## AuAgTe4 [P2/c]
GGA-PBEsol results
computed electronic gap between occupied and empty levels: 0.000 eV

## ordered Si₀.₅Ge₀.₅ [#119], ε_biaxial = -0.8%, strain plane (001)
GFN1-xTB (tight binding) results
computed electronic gap between occupied and empty levels: 0.000 eV

## ordered CdSe₀.₅Te₀.₅ [#156]
GGA-PBEsol results
computed electronic gap between occupied and empty levels: 0.068 eV

## PbSnSe₂ [#1], substitutional Au impurity at the Pb site (site 1 of 3), 1-in-6 replacement
GGA-PBEsol results
computed electronic gap between occupied and empty levels: 0.000 eV

## Rb₂GeS₃ [#12], substitutional Br impurity at the S site (site 1 of 3), 16.7% Br substitution
PBEsol0 results
computed electronic gap between occupied and empty levels: 1.618 eV
net spin magnetic moment per cell: 1 Bohr magnetons
maximum site-projected spin moment: 0.251 Bohr magnetons

## SrHfSb₂Te₂ [#99]
r²SCAN results
computed electronic gap between occupied and empty levels: 0.000 eV

## ordered GeS₀.₅Se₀.₅ [#31], substitutional Li impurity at the Ge site (next to 3 S), 25% Li substitution
rev-vdW-DF2 results
computed electronic gap between occupied and empty levels: 0.000 eV

## Ga2AlAs2Sb [Cm], neutral Ga interstitial, 36-atom cell
LDA results
computed electronic gap between occupied and empty levels: 0.000 eV

## BPS₄ [#23], neutral P vacancy, 36-atom supercell at +2.4% (001) epitaxial strain
r²SCAN0 results
computed electronic gap between occupied and empty levels: 1.626 eV
net spin magnetic moment per cell: 1 Bohr magnetons
maximum site-projected spin moment: 0.168 Bohr magnetons

## CuPt-ordered InGaAs2 [R3m], under -1% of biaxial strain in the (0001) plane ({111} on the underlying cubic axes)
GGA-PBEsol results
computed electronic gap between occupied and empty levels: 0.000 eV

## Ge3As4 [P31c]
GGA-PBE results
computed electronic gap between occupied and empty levels: 0.000 eV

## rhombohedral graphite (C) [#166], neutral interstitial C, supercell of 32 atoms
SCC-DFTB+LJ (tight binding) results
computed electronic gap between occupied and empty levels: 0.000 eV

## ordered Sn₀.₂₅Ge₀.₆₂₅Si₀.₁₂₅ [#156], neutral H interstitial, supercell of 32 atoms
rev-vdW-DF2 results
computed electronic gap between occupied and empty levels: 0.000 eV

## Al₂Ga₂AsPSb₂ [#6], neutral Al on the Sb site (site 2 of 2), supercell of 32 atoms
rSCAN results
remark: doubtful: the moment doesn't fit the electron count, so bands are partly filled on this k-mesh
computed electronic gap between occupied and empty levels: 0.000 eV

## ordered HfS₀.₄Se₁.₆ [#156], substitutional Sb impurity at the Se site (site 2 of 8), 4.17% Sb substitution
LDA results
computed electronic gap between occupied and empty levels: 0.000 eV

## ordered InP₀.₃₇₅As₀.₆₂₅ [#6], neutral As vacancy (site 2 of 5), supercell of 32 atoms
GGA-PBEsol results
computed electronic gap between occupied and empty levels: 0.000 eV